an N-vacancy–2H complex near the interface of a Si3N4 overlayer on the polar Al0.25Ga0.75N faces (1.2 Å into amorphous Si3N4 from interface 1 (metal-polar Al0.25Ga0.75N(0001)/Si3N4)) was studied in HISS (remark: one site in one model; not checked against measurements), where its binding energy (positive if bound) relative to 2 free H atoms (charge +2 before and after) equals 5.80 eV, its binding energy (positive if bound) relative to 2 free H atoms (charge +1 before and after) equals 5.68 eV, its binding energy (positive if bound) relative to 2 free H atoms (charge 0 before and after) equals 4.55 eV, its binding energy (positive if bound) relative to 2 free H atoms (charge -1 before and after) equals 4.59 eV, its binding energy (positive if bound) relative to 2 free H atoms (Fermi level at mid-gap of Al0.25Ga0.75N) equals 5.68 eV and its binding energy (positive if bound) relative to 2 free H atoms (Fermi level at the CBM of Al0.25Ga0.75N) equals 4.59 eV.
a regular Ge-Ge bond with 2 added H atoms near the nitrided GeO2/Ge(001) interface (Ge side of interface 2, d = 1.1 Å) was studied in HISS (remark: one site in one model; the passivant doesn't stay bonded at the defect; its depth differs with its charge; not checked against measurements), where its binding energy (positive if bound) relative to 2 free H atoms (charge +2 before and after) equals 5.63 eV and its binding energy (positive if bound) relative to 2 free H atoms (Fermi level at the VBM of Ge) equals 4.58 eV.
near-interfacial V_O defect containing 2 added H atoms, m-HfO2(001) on a-SiO2 (located in the monoclinic-phase HfO2, 0.7 Å off interface #1) was studied in r2SCAN meta-GGA (remark: one site in one model; not checked against measurements), where its binding energy (positive if bound) relative to 2 free H atoms (charge +2 before and after) equals 4.98 eV, its binding energy (positive if bound) relative to 2 free H atoms (charge +1 before and after) equals 4.06 eV, its binding energy (positive if bound) relative to 2 free H atoms (charge 0 before and after) equals 6.17 eV, its binding energy (positive if bound) relative to 2 free H atoms (Fermi level at mid-gap of monoclinic HfO2) equals 4.98 eV and its binding energy (positive if bound) relative to 2 free H atoms (Fermi level at the CBM of monoclinic HfO2) equals 6.17 eV.